Formula & Symmetry & System & Method & Result \\
\hline
HfNbPd4 & Pmmm & on the lattice of TaNbPd4 & PBEsol & electronic density of states near the Fermi level (within about 0.2 eV) 0.622 states/eV per atom; polarization-averaged intraband plasma energy 5.311 eV; bulk resistivity × MFP, directional mean 9.507 10⁻¹⁶ Ω m² \\
CsAgAlF$_{6}$ & C2, monoclinic & lattice parameters set to RbAgAlF$_{6}$ values & HSE06 & electronic density of states near the Fermi level (within about 0.2 eV) 0.537 states/eV per atom \\
InAgSSe & R$\bar{3}$m, rhombohedral & lattice parameters set to YAgSSe values & HSE06 & electronic density of states near the Fermi level (within about 0.2 eV) 0.189 states/eV per atom \\
Ti$_{4}$TaV$_{3}$Mn$_{2}$ & Amm2, orthorhombic & uniaxial strain ∥ [100]: +1% & HSE03+SOC & electronic density of states near the Fermi level (within about 0.2 eV) 0.886 states/eV per atom \\